Computed values

DFT (PBEsol) predicts that VPt<sub>7</sub> (#225) (P = 8 GPa) has a density of states within about 0.2 eV of the Fermi energy of 1.362 states/eV per atom, a degree of spin polarisation around E<sub>F</sub> of 27.46 % and a maximum site-projected spin moment of 1.163 μB.